Simulation summary

Formula  Space group  System  Functional  Remark  Work function [eV]  observed
TaSi2(001)  #139  4.1 Å thick film  RPBE  -  4.4  TaSi2 (P6222): work function = 4.71 eV (298 K)
TaC  -  (11-20) thin film, thickness ≈ 8 Å, Nb substituted for the outermost Ta  AM05  -  3.3  -
WMo3  Cmmm  (010) surface, 11.1 Å film  r²SCAN  -  4.5  -
TiMoN2(11-20)  #187  8.6 Å thick film  LDA  -  4.0  -
AgCuSn(001)  #139  19.2 Å thick film  r²SCAN  -  4.4  -
Nb3Au2  -  (001) thin film, thickness ≈ 8 Å, Zn substituted for the outermost Au  PBEsol  -  4.5  -
Sc3Al  -  (111) film, about 10 Å thick, with Ni for the outermost Sc  LDA  -  4.5  -
NbSiAs  P4/nmm  (100) surface, 13.9 Å film  PBEsol  -  4.5  -
AuNiSn(001)  #139  12.5 Å thick film  PBEsol  -  4.5  -
TaMoSe4  -  Nb(Ta) defect in a sheet, 16.7% Nb doping  r²SCAN  -  5.6  -
CoCu3  C2/c  (001) surface, 7.0 Å film  PBE  -  4.3  -
B20 MnSi(001)  -  8.9 Å thick film  r²SCAN  doubtful  4.4  -
iridarsenite (IrAs2)  P21/c  (001) surface, 8.5 Å film  PBE  -  4.9  -
HfSnS2Se2  #10  atomically thin sheet, 1-layer  PBE+D3(BJ)  -  5.9  -
ZrSi  -  (010) thin film, roughly 10 angstroms thick  PBE  -  3.5  -
TiNiSi2(100)  #31  9.5 Å thick film  r²SCAN  -  4.4  -